Simulation summary

With PBEsol ΔSCF on HSE06 geometries, we obtain for an Al atom (bonded to 5 O at 1.82 to 2.06 Å; 2.3 Å from the defect's centre; 5.5 Å into the amorphous Al2O3 from the other interface) at an O vacancy (charge +2; 4.2 Å into the amorphous Al2O3 from the interface) in a stack of amorphous Al2O3 film on amorphous In3GaZn2O8 (remark: atoms' shifts narrowly missed their lab check; one small model of the interface; includes a wider rearrangement of the stack; an unsure alignment; the frozen core made Al's shifts 12% off in test molecules) an Al 2p core-level shift relative to the same atom in the defect-free structure of 0.70 eV, an Al 2p core-level shift in the initial-state approximation, with respect to the same atom in the absence of the defect of 0.60 eV and a contribution of final-state screening to the aluminum 2p XPS shift compared with the same atom without the defect of 0.10 eV.